{"formula": "Ta6Al7", "sg": "R-3m", "xc": "DFT-LDA", "remark": "doubtful: it includes the strain energy of another functional's geometry", "formation energy per atom [eV per atom]": -0.23}
{"formula": "Li2Ge2Te3", "sg": "C2/m, No. 12", "xc": "rVV10", "remark": "doubtful: it includes the strain energy of another functional's geometry", "formation energy per atom [eV per atom]": -0.38}